DFT results

Compound; Symmetry; System; Method; Remark; Result
tetragonal SiZr₂; I4/mcm; monocrystalline with (100) top facet, current flow in the plane of that facet and normal to [001], zero surface specularity; r²SCAN + a Boltzmann size-effect model; "not checked against measurements; its bulk resistivity comes from a calculation that missed its lab check"; "square-wire resistivity at 295 K (5 nm wide) 91.1 μΩ cm; square-wire resistivity at 295 K (10 nm wide) 60.7 μΩ cm; square-wire resistivity at 295 K (20 nm wide) 45.4 μΩ cm"
Cu3Au-type Ir₃V; -; grain-boundary-free, perfectly rough surfaces (p = 0), orientationally averaged; RPBE + a Boltzmann size-effect model; "not checked against measurements; its bulk resistivity comes from a calculation that missed its lab check"; "square-wire resistivity at 295 K (5 nm wide) 34.0 μΩ cm; square-wire resistivity at 295 K (10 nm wide) 23.3 μΩ cm; square-wire resistivity at 295 K (20 nm wide) 17.8 μΩ cm; square-wire resistivity at 295 K (50 nm wide) 14.6 μΩ cm"
AlCTi₂ MAX phase; P6₃/mmc; (10-11) surface orientation, [-12-10] transport direction, no grain boundaries, purely diffuse surface scattering; r²SCAN + a Boltzmann size-effect model; "not checked against measurements; its bulk resistivity comes from a calculation that missed its lab check"; "square-wire resistivity at 295 K (5 nm wide) 28.3 μΩ cm; square-wire resistivity at 295 K (10 nm wide) 18.1 μΩ cm; square-wire resistivity at 295 K (20 nm wide) 12.9 μΩ cm"
NiAs-type IrSn; P63/mmc; (11-20) top surface, current along [0001], single crystal with fully diffuse surfaces; r²SCAN + a Boltzmann size-effect model; "not checked against measurements; its bulk resistivity comes from a calculation that missed its lab check"; "square-wire resistivity at 295 K (5 nm wide) 54.2 μΩ cm; square-wire resistivity at 295 K (10 nm wide) 35.5 μΩ cm; square-wire resistivity at 295 K (20 nm wide) 25.6 μΩ cm"
Heusler InMgNi₂; -; grain-boundary-free, perfectly rough surfaces (p = 0), orientationally averaged; PBEsol + a Boltzmann size-effect model; "not checked against measurements; its bulk resistivity comes from a calculation that missed its lab check"; "square-wire resistivity at 295 K (5 nm wide) 21.8 μΩ cm; square-wire resistivity at 295 K (10 nm wide) 14.1 μΩ cm; square-wire resistivity at 295 K (20 nm wide) 10.1 μΩ cm; square-wire resistivity at 295 K (50 nm wide) 7.67 μΩ cm"
B2 AgSc; -; grain-boundary-free, perfectly rough surfaces (p = 0), orientationally averaged; PBEsol + a Boltzmann size-effect model; "not checked against measurements; its bulk resistivity comes from a calculation that missed its lab check"; "square-wire resistivity at 295 K (5 nm wide) 41.4 μΩ cm; square-wire resistivity at 295 K (10 nm wide) 30.7 μΩ cm; square-wire resistivity at 295 K (20 nm wide) 25.6 μΩ cm; square-wire resistivity at 295 K (50 nm wide) 22.8 μΩ cm"
CsCl-type AgZn; -; monocrystalline with (001) top facet, current flow in the plane of that facet and normal to [100], zero surface specularity; r²SCAN + a Boltzmann size-effect model; "not checked against measurements; its bulk resistivity comes from a calculation that missed its lab check"; "square-wire resistivity at 295 K (5 nm wide) 19.3 μΩ cm; square-wire resistivity at 295 K (10 nm wide) 12.4 μΩ cm; square-wire resistivity at 295 K (20 nm wide) 8.92 μΩ cm"
tetragonal Be₂Ta₃; P4/mbm; monocrystalline with (101) top facet, current flow in the plane of that facet and normal to [010], zero surface specularity; r²SCAN + a Boltzmann size-effect model; "not checked against measurements; its bulk resistivity comes from a calculation that missed its lab check; the phonons aren't converged"; "square-wire resistivity at 295 K (5 nm wide) 58.5 μΩ cm; square-wire resistivity at 295 K (10 nm wide) 46.1 μΩ cm; square-wire resistivity at 295 K (20 nm wide) 40.2 μΩ cm"
orthorhombic Ni₂Si; -; monocrystalline with (001) top facet, current flow in the plane of that facet and normal to [010], zero surface specularity; r²SCAN + a Boltzmann size-effect model; "not checked against measurements; its bulk resistivity comes from a calculation that missed its lab check"; "square-wire resistivity at 295 K (5 nm wide) 34.9 μΩ cm; square-wire resistivity at 295 K (10 nm wide) 26.3 μΩ cm; square-wire resistivity at 295 K (20 nm wide) 21.7 μΩ cm"
Pt2Al3; P-3m1; averaged over orientations, single crystal with fully diffuse surfaces; r²SCAN + a Boltzmann size-effect model; "not checked against measurements; its bulk resistivity comes from a calculation that missed its lab check"; "square-wire resistivity at 295 K (5 nm wide) 44.8 μΩ cm; square-wire resistivity at 295 K (10 nm wide) 25.8 μΩ cm; square-wire resistivity at 295 K (20 nm wide) 16.1 μΩ cm; square-wire resistivity at 295 K (50 nm wide) 10.1 μΩ cm"
hexagonal Ge₂Ni₃Sr; P6₃/mmc; monocrystalline with (10-11) top facet, current flow in the plane of that facet and normal to [-12-10], zero surface specularity; r²SCAN + a Boltzmann size-effect model; "not checked against measurements; its bulk resistivity comes from a calculation that missed its lab check"; "square-wire resistivity at 295 K (5 nm wide) 588 μΩ cm; square-wire resistivity at 295 K (10 nm wide) 381 μΩ cm; square-wire resistivity at 295 K (20 nm wide) 276 μΩ cm"
Heusler AlCu₂Ti; -; (111) surface orientation, [10-1] transport direction, no grain boundaries, purely diffuse surface scattering; r²SCAN + a Boltzmann size-effect model; "not checked against measurements; its bulk resistivity comes from a calculation that missed its lab check"; "square-wire resistivity at 295 K (5 nm wide) 40.9 μΩ cm; square-wire resistivity at 295 K (10 nm wide) 27.5 μΩ cm; square-wire resistivity at 295 K (20 nm wide) 21.0 μΩ cm"
Cu2Cd Laves phase; P63/mmc; (10-10) top surface, current in that plane and perpendicular to [-12-10], single crystal with fully diffuse surfaces; r²SCAN + a Boltzmann size-effect model; "not checked against measurements; its bulk resistivity comes from a calculation that missed its lab check"; "square-wire resistivity at 295 K (5 nm wide) 30.4 μΩ cm; square-wire resistivity at 295 K (10 nm wide) 19.2 μΩ cm; square-wire resistivity at 295 K (20 nm wide) 13.5 μΩ cm"
Ni3Sn-type MoRh₃; -; monocrystalline with (10-10) top facet, current flow in the plane of that facet and normal to [0001], zero surface specularity; r²SCAN + a Boltzmann size-effect model; "not checked against measurements; its bulk resistivity comes from a calculation that missed its lab check"; "square-wire resistivity at 295 K (5 nm wide) 38.9 μΩ cm; square-wire resistivity at 295 K (10 nm wide) 29.4 μΩ cm; square-wire resistivity at 295 K (20 nm wide) 24.6 μΩ cm"
Cu3Sn; P63/mmc; (10-10) top surface, current along [0001], single crystal with fully diffuse surfaces; r²SCAN + a Boltzmann size-effect model; "not checked against measurements; its bulk resistivity comes from a calculation that missed its lab check"; "square-wire resistivity at 295 K (5 nm wide) 23.6 μΩ cm; square-wire resistivity at 295 K (10 nm wide) 14.9 μΩ cm; square-wire resistivity at 295 K (20 nm wide) 10.4 μΩ cm"
L12 Ag₃Mg; -; (110) surface orientation, [001] transport direction, no grain boundaries, purely diffuse surface scattering; r²SCAN + a Boltzmann size-effect model; "not checked against measurements; its bulk resistivity comes from a calculation that missed its lab check"; "square-wire resistivity at 295 K (5 nm wide) 20.0 μΩ cm; square-wire resistivity at 295 K (10 nm wide) 11.5 μΩ cm; square-wire resistivity at 295 K (20 nm wide) 7.17 μΩ cm"
orthorhombic Au₃Zr; Pmmn; (100) surface on top, current in-plane and orthogonal to [001], single-crystal, purely diffuse surfaces, a the shorter of the a and b axes; r²SCAN + a Boltzmann size-effect model; "not checked against measurements; its bulk resistivity comes from a calculation that missed its lab check"; "square-wire resistivity at 295 K (5 nm wide) 36.6 μΩ cm; square-wire resistivity at 295 K (10 nm wide) 28.1 μΩ cm; square-wire resistivity at 295 K (20 nm wide) 23.8 μΩ cm"
tetragonal Cu₂Si₂Y; I4/mmm; grain-boundary-free, perfectly rough surfaces (p = 0), orientationally averaged; RPBE + a Boltzmann size-effect model; "not checked against measurements; its bulk resistivity comes from a calculation that missed its lab check"; "square-wire resistivity at 295 K (5 nm wide) 42.7 μΩ cm; square-wire resistivity at 295 K (10 nm wide) 26.7 μΩ cm; square-wire resistivity at 295 K (20 nm wide) 18.5 μΩ cm; square-wire resistivity at 295 K (50 nm wide) 13.6 μΩ cm"
beta-MgPd₃; Pm-3m; monocrystalline with (001) top facet, current flow in the plane of that facet and normal to [100], zero surface specularity; r²SCAN + a Boltzmann size-effect model; "not checked against measurements; its bulk resistivity comes from a calculation that missed its lab check"; "square-wire resistivity at 295 K (5 nm wide) 26.7 μΩ cm; square-wire resistivity at 295 K (10 nm wide) 18.0 μΩ cm; square-wire resistivity at 295 K (20 nm wide) 13.1 μΩ cm"
Ta3AlC2; P63/mmc; (10-10) top surface, current in that plane and perpendicular to [-12-10], single crystal with fully diffuse surfaces; r²SCAN + a Boltzmann size-effect model; "not checked against measurements; its bulk resistivity comes from a calculation that missed its lab check"; "square-wire resistivity at 295 K (5 nm wide) 218 μΩ cm; square-wire resistivity at 295 K (10 nm wide) 128 μΩ cm; square-wire resistivity at 295 K (20 nm wide) 81.4 μΩ cm"
MnP-type RhSi; -; (111) surface orientation, [1-10] transport direction, no grain boundaries, purely diffuse surface scattering; r²SCAN + a Boltzmann size-effect model; "not checked against measurements; its bulk resistivity comes from a calculation that missed its lab check"; "square-wire resistivity at 295 K (5 nm wide) 447 μΩ cm; square-wire resistivity at 295 K (10 nm wide) 315 μΩ cm; square-wire resistivity at 295 K (20 nm wide) 250 μΩ cm"
β-WB; Cmcm; (110) top surface, current along [001], single crystal with fully diffuse surfaces; r²SCAN + a Boltzmann size-effect model; "not checked against measurements; its bulk resistivity comes from a calculation that missed its lab check"; "square-wire resistivity at 295 K (5 nm wide) 22.5 μΩ cm; square-wire resistivity at 295 K (10 nm wide) 16.7 μΩ cm; square-wire resistivity at 295 K (20 nm wide) 13.6 μΩ cm"
hexagonal CaPd₅; P6/mmm; (11-20) surface orientation, [0001] transport direction, no grain boundaries, purely diffuse surface scattering; r²SCAN + a Boltzmann size-effect model; "not checked against measurements; its bulk resistivity comes from a calculation that missed its lab check"; "square-wire resistivity at 295 K (5 nm wide) 25.1 μΩ cm; square-wire resistivity at 295 K (10 nm wide) 20.8 μΩ cm; square-wire resistivity at 295 K (20 nm wide) 18.5 μΩ cm"